{"compound": "MgYAuAg", "system": "(110) slab, t ≈ 7 Å, outermost Ag atoms replaced with Hg", "method": "HSEsol", "E_vac − EF [eV]": 3.59}
{"compound": "trigonal Sc3FeIn3Ge2", "space_group": "P31m", "method": "DFT (LDA)", "electronic density of states near the Fermi level (within about 0.4 eV) [states/eV per atom]": 0.614}
{"compound": "stannite Cu2ZnGeTe4", "system": "Pd_Cu defect, 25% Pd-doped", "method": "hybrid DFT (HSE06)", "remark": "doubtful: the result may have an error that comes from the set-up or the analysis", "computed largest energy gap near the Fermi level [eV]": 0.235}
{"compound": "In3Al2P4Sb", "space_group": "R3m", "method": "DFT-PBEsol", "atomic volume [Å^3/atom]": 25.1}
{"compound": "tetragonal MgTaRh2", "space_group": "P4/mmm", "method": "MACE-MPA-0 (machine-learned potential)", "lowest optical-branch frequency at the BZ center (negative for an imaginary mode) [cm^-1]": 76.01}
{"compound": "rhombohedral LaRh6Se8", "space_group": "R-3", "method": "r²SCAN+SOC", "electronic density of states near the Fermi level (within about 0.4 eV) [states/eV per atom]": 0.426}
{"compound": "rhombohedral RhCo5Ni", "space_group": "R3m", "method": "PET-OMat-S (machine-learned potential)", "lowest optical-branch frequency at the BZ center (negative for an imaginary mode) [cm^-1]": 63.35}
{"compound": "Zn2SnPbAs2Sb2", "space_group": "C2", "method": "DFT (r2SCAN)", "electronic density of states near the Fermi level (within about 0.4 eV) [states/eV per atom]": 0.103, "energy relative to the composition-weighted average of ZnSnAsSb and ZnPbAsSb in their I212121 forms [meV per atom]": 0.679}